Calculated properties

DFT-PBEsol gives HfNb3Si2C6 in P3m1, trigonal (constrained to the HfTi3Si2C6 lattice) a near-Fermi-level density of states (DOS, window half-width ≈ 0.4 eV) of 0.378 states/eV per atom. SCAN gives MoPt7 in I4/mmm, tetragonal a near-Fermi-level density of states (DOS, window half-width ≈ 0.2 eV) of 1.162 states/eV per atom. r²SCAN-L gives La2Au3Al4Ge in P-4m2, tetragonal (ε = -3% along [100], all other strain components zero) a near-Fermi-level density of states (DOS, window half-width ≈ 0.2 eV) of 0.373 states/eV per atom. hybrid DFT (HSE06) gives SrPb4Se4S in Immm (-2% biaxial strain in the (100) plane) a cell parameter a of 4.418 Å, a length of lattice vector b of 6.017 Å, a length of lattice vector c of 21.34 Å, a ρ of 7.403 g/cm3, an average nearest-neighbor distance of 3.010 Å and a d_min(Se–first shell) of 3.010 Å. GW (G0W0 from HSE06) predicts that ScBiO4 in Cmmm, orthorhombic has a calculated band gap of 2.4 eV. hybrid DFT (HSE06) gives MgGaSiN3 in Cc, monoclinic (under biaxial strain of -1% in the (001) plane) a me* of 0.32 mₑ. hybrid DFT (HSE06) gives TaNbV2O6 in R3, rhombohedral (moments aligned ferromagnetically) a net magnetization of 0.4 Bohr magnetons per atom. DFT-PBEsol predicts that Ta5Al in Cmmm, orthorhombic (uniaxial [010] strain of +0.75%) has a volume per atom of 17 Å³ per atom.